{"compound": "LaRh5As2", "space_group": "Immm", "method": "DFT (r2SCAN)", "hyperbolic bandwidth [eV]": 0.00, "⟨ε_2^inter⟩ (800–2500 nm)": 38}